Computed values

At the DFT-LDA level, TaVN (space group P3m1, #156) shows a density of states within about 0.2 eV of the Fermi level of 0.485 states/eV per atom and a mean Fermi velocity of 4.598 10⁵ m/s.

At the DFT-LDA level, NiAl (space group P-6m2, #187) shows a density of states within about 0.2 eV of the Fermi level of 0.375 states/eV per atom and a mean Fermi velocity of 6.346 10⁵ m/s.

At the WC level, ζ′-Ag2Ga (biaxial ε∥ = +0.5%, (0001) plane) (remark: doubtful) shows a density of states within about 0.2 eV of the Fermi level of 0.295 states/eV per atom.

According to GGA-PBE, Pd4GeSi3 (space group Pm, #6) (biaxial ε∥ = -1%, (010) plane) has a density of states within about 0.2 eV of the Fermi level of 0.253 states/eV per atom, an energy relative to the unstrained cell of 1.091 meV/atom and a mean in-plane stress, positive in tension of -1.296 GPa.

According to r²SCAN, Mg2ZnSn2 (space group P2/c, #13) (remark: doubtful) has a density of states within about 0.2 eV of the Fermi level of 0.351 states/eV per atom.

According to DFT-LDA, AuCuPtSn (space group F-43m, #216) has a density of states within about 0.2 eV of the Fermi level of 0.439 states/eV per atom and a mean Fermi velocity of 8.127 10⁵ m/s.

At the GGA-PBEsol level, NiMn (space group R-3m, #166) shows a density of states within about 0.2 eV of the Fermi level of 1.565 states/eV per atom and a mean Fermi velocity of 2.918 10⁵ m/s.

At the DFT-LDA level, CuGaO2 (space group Cmc2_1, #36) (+1.6% uniaxial deformation along [001], cell otherwise fixed) (remark: doubtful) shows a density of states within about 0.2 eV of the Fermi level of 0.189 states/eV per atom.